With AM05, we obtain for CaCO3 in Pnma (-0.8% biaxial strain in the (001) plane) a calculated lowest direct band-gap energy E_dir of 4.713 eV.
Calculations on ordered Sc₀.₈₇₅Ga₀.₁₂₅N in P2/m, #10 with HSEsol yield a calculated electronic band gap of 1.19 eV.
With GFN1-xTB (tight binding), we obtain for RuCo₂NiSi₈ in Cmmm, #65 ((001) biaxial strain, ε = -2%) (remark: doubtful: it relaxed to a cell whose proportions differ from the given one's by over 8%) a volume of 14.5 Å³ per atom.
Calculations on SbMnO₃ in I4mm, #107 with rev-vdW-DF2 yield a ρ_calc of 6.059 g/cc, a mean nearest-neighbor separation of 1.985 Å, an a-axis lattice constant of 5.161 Å, a cell length c of 9.246 Å and a mean distance between the manganese site and the 5 closest atoms of 1.921 Å.
With Stillinger-Weber (force field), we obtain for ordered Hg₀.₂₅Zn₀.₇₅S in Pm, #6 (at 6 GPa) a volume of 19.8 Å³ per atom.
Calculations on TaMoS3Se in P3m1 (+1% uniaxial strain along [1-100]) with RPBE yield an average DOS within approximately ±0.2 eV of the Fermi level of 0.418 states/eV per atom.
With rev-vdW-DF2, we obtain for FeCoSeTe in Pmm2, #25 (-2.25% (001) biaxial strain, out-of-plane dimension fixed) a mean nearest-neighbor separation of 2.327 Å, a min. Te–1NN distance of 2.458 Å and a longest Te bond length in the first coordination shell of 2.464 Å.
With rev-vdW-DF2, we obtain for SnSb₂S₂Te₂ in R3m, #160 an E_f of -0.28 eV atom⁻¹.
With MACE-MPA-0 (machine-learned potential), we obtain for ordered In₀.₅Al₀.₅ScS₃ in R3, #146 a softest optical mode frequency at q = 0 (negative if unstable) of 86.50 cm-1.
With MEAM (force field), we obtain for NiTi in P21/m (-3% biaxial strain in the (010) plane) (remark: doubtful: it relaxed to a cell whose proportions differ from the given one's by over 8%; without LO-TO splitting) an ω_max(Γ) of 304 cm-1.
Calculations on NiSi₂ in Fm-3m, #225 ((111) biaxial strain, ε = +1%) with SevenNet-l3i5 (machine-learned potential) yield a strain energy per atom of 1.005 meV atom⁻¹ and an avg. in-plane stress (+ = tension) of 1.231 GPa.
With r²SCAN, we obtain for ordered Ge₀.₄Si₀.₆ in C2/m, #12 ((001) biaxial strain, ε = -2%) a longest Si bond length in the first coordination shell of 2.375 Å and a strain along the (001) plane normal of 1.203 %.